Within PET-OMat-S (machine-learned potential), a neutral H interstitial in LaIr4B4 (space group P42/n) (36-atom cell, from the pure elements) is found to have an energy of formation of 0.75 eV.
hexagonal HfNiGa(10-10) (space group P-62m, no. 189) (17.6 Å film) was studied in r2SCAN, where its E_surf equals 2.39 J/m2.
orthorhombic SrAs (space group Immm, no. 71) was studied in r2SCAN, where its atomic volume equals 32.8 Å3/atom.
As substituting for O (4-fold site) in Ca2SnO4 (space group Pbam) (1 in 16) was studied in SOGGA11, where its computed ε(lowest unoccupied) − ε(highest occupied) equals 0.000 eV.
Within PBEsol, tetragonal Zn4O3S(100) (space group I-42m, no. 121) (7.2 Å film) is found to have an electron affinity χ of 4.51 eV.
orthorhombic Mg2YNi(010) (space group Cmcm, no. 63) (9.9 Å film) was studied in r2SCAN, where its WF equals 2.95 eV.
monoclinic ZrMoS2Te2 (space group Cm, no. 8) was studied in r2SCAN+D3(BJ), where its electronic DOS in a window of about ±0.2 eV centered on the Fermi energy equals 0.626 states/eV per atom.
Within r2SCAN, a P_C center in monoclinic PbCO2Cl (space group C2/m, no. 12) (1 in 8) (remark: doubtful: the cell's symmetry or starting geometry may have kept it from a lower structure) is found to have a maximum local spin moment of 0.088 μ_B.